compound & functional & remark & result \\
\hline
Si0.571C0.11N0.319:H glass (9 at.% H, 2.494 g/cc) & r2SCAN meta-GGA & a learned potential made the glass & static relative permittivity 10.8 \\
a-Si–Ca–Al–O (26.2 at.% Si, 5.7 at.% Ca, 3.9 at.% Al and 64.1 at.% O) & r2SCAN meta-GGA & a learned potential made the glass & static relative permittivity 5.57 \\
Hf16.4Al11.9Y7Sc5.8O37.1N21.8 glass & r²SCAN+rVV10 & a learned potential made the glass & ρ 6.601 g/cc; Young modulus 151 GPa; ⟨CN_cation⟩ 5.33; mean bond distance 2.097 Å; formation energy -2.84 eV atom⁻¹ \\
amorphous Ti51Si49 oxide & r²SCAN with HSE06's shift & a learned potential made the glass & calculated Tauc band gap 4.48 eV; RI at 633 nm 1.860 \\